DFT results

Crystal	Symmetry	Method	Result
BiGaSe3O9	P2_12_12_1	r²SCAN	distance to the convex hull 0.0 meV per atom; energy of cohesion 3.89 eV atom⁻¹; mass per unit volume 5.27 g/cm^3; formation enthalpy with spin-orbit coupling -1.122 eV atom⁻¹
Zn3Sc2	Cmcm	r²SCAN	shear elastic modulus 51.4 GPa; Young's modulus 128 GPa; transverse contraction ratio 0.24; mass per unit volume 5.30 g/cm^3; modulus of hydrostatic compression 80.2 GPa; universal anisotropy index A^U 0.42
cubic antiperovskite Ca3SbN	-	r2SCAN shifted to the HSE06 gap	long-wavelength refractive index 2.85; high-frequency dielectric constant 8.11; real part of the complex refractive index at 589 nm 3.13; optical absorption edge at 1 μm⁻¹ (direct transitions only) 1.12 eV; calculated energy difference ΔE (absorption onset minus band gap) 0.02 eV; optical absorption edge at 10 μm⁻¹ (direct transitions only) 2.45 eV
ordered ZrGe0.25Si0.75	Pm	r²SCAN	bulk modulus K 145 GPa